Simulation summary

Calculations on MgSc2N in P63/mmc (+3% biaxial strain in the (0001) plane, other dimensions held) with HSE06 yield a N(E) within ~0.2 eV of EF of 0.702 states/eV per atom.

Calculations on LaMn2 in Fd-3m with PBEsol (remark: not the ground state; without LO-TO splitting) yield a top zone-centre optical mode of 191 cm^-1.